First-principles data

GGA-PBEsol run on monoclinic barium carbonate, external pressure of 12 GPa finished: static dielectric constant κ = 9; vs experiment: BaCO3 (Pnma) at ambient pressure: static permittivity 8.53 (291 K, at 200 kHz)
GGA-PBEsol run on lithium hexafluorophosphate (LiPF6) (Fm-3m, no. 225) finished: static dielectric constant κ = 5
GGA-PBEsol run on Ca4PAsI2 (P2/m, no. 10) finished: static dielectric constant κ = 13
r²SCAN run on ordered K2PtSe1.5S0.5 (C2, no. 5) finished: static dielectric constant κ = 9
GGA-PBEsol run on Ba2RbO6At (R-3, no. 148) finished: static dielectric constant κ = 13
GGA-PBEsol run on ordered Cd0.5Zn0.5Se0.75Te0.25 (Pm, no. 6) (remark: doubtful) finished: static dielectric constant κ = 11
GGA-PBEsol run on Sr2SeH2 (I4/mmm) finished: static dielectric constant κ = 13
r²SCAN run on FrCdCl3 (Pm-3m) finished: static dielectric constant κ = 10
r²SCAN run on CaMg2In2N4 (Cm) (remark: doubtful) finished: static dielectric constant κ = 25
r²SCAN run on discandium trisulfide (Sc2S3) (C2/m, no. 12) finished: static dielectric constant κ = 19
GGA-PBEsol run on CaCsBrCl2 (P4/mbm, no. 127) finished: static dielectric constant κ = 9
GGA-PBEsol run on In2LiAgSe4 (I-4, no. 82), lattice parameters set to NaLiIn2Se4 values (remark: doubtful) finished: static dielectric constant κ = 11
GGA-PBEsol run on gallium orthoniobate (GaNbO4) (I-4, no. 82) finished: static dielectric constant κ = 4
r2SCAN+D4 run on NaCuC2 (P4/mmm), -0.5% uniaxial strain along [100] (remark: doubtful) finished: static dielectric constant κ = 6
GGA-PBEsol run on ordered Ba0.5Sr0.25Ca0.25Te (Cmmm, no. 65) finished: static dielectric constant κ = 15
GGA-PBEsol run on strontium metaniobate (SrNb2O6) (C2/m, no. 12) finished: static dielectric constant κ = 16; vs experiment: SrNb2O6 (P21/c): static permittivity 20.1 (ceramic, microwave frequency)
GGA-PBEsol run on Mg2HfTiO6 (R3), -0.75% uniaxial strain along [0001] finished: static dielectric constant κ = 22
GGA-PBEsol run on Mg2SnGeN4 (Pmn21), -0.5% uniaxial strain along [100] finished: static dielectric constant κ = 10
GGA-PBEsol run on MgB2GeO6 (R-3, no. 148) finished: static dielectric constant κ = 9
r²SCAN run on ZrSc2CaO6 (R3, no. 146), external pressure of 5 GPa finished: static dielectric constant κ = 16
GGA-PBEsol run on ordered Hf0.5Zr0.5GeO4 (Cmmm, no. 65) finished: static dielectric constant κ = 23
GGA-PBEsol run on MgNaAsO4 (I-4, no. 82), external pressure of 5 GPa finished: static dielectric constant κ = 5
r²SCAN run on dipotassium diselenide (KSe) (Cmce, no. 64) finished: static dielectric constant κ = 6
r²SCAN run on SiO2 (C2221), +3.6% shear strain between [100] and [010] finished: static dielectric constant κ = 4; vs experiment: unstrained SiO2 (amorphous, vitreous silica): static permittivity 3.75
GGA-PBEsol run on gallium sesquiselenide (Ga2Se3) (I41md, no. 109) finished: static dielectric constant κ = 9
r²SCAN run on layered lithium niobite, (10-10) plane strained biaxially by +2% finished: static dielectric constant κ = 17
GGA-PBEsol run on KN3 (R-3m) finished: static dielectric constant κ = 4; vs experiment: KN3 (I4/mcm): static permittivity 6.9
r2SCAN+D3(BJ)-ATM run on BeRb2Cs2AsP (R3m, no. 160) finished: static dielectric constant κ = 8
GGA-PBEsol run on ZnMg2C3N6 (C2/m, no. 12) (remark: doubtful: it relaxed to a cell whose proportions differ from the given one's by over 8%) finished: static dielectric constant κ = 11
r²SCAN run on Lu2OSeF2 (R-3m), +2% biaxial strain in the (11-20) plane finished: static dielectric constant κ = 17
GGA-PBEsol run on SnSc2CaO6 (R3, no. 146), lattice parameters set to CaY2SnO6 values finished: static dielectric constant κ = 24
GGA-PBEsol run on ordered Ba1.5Sr0.5BiInS5 (Cm, no. 8) finished: static dielectric constant κ = 23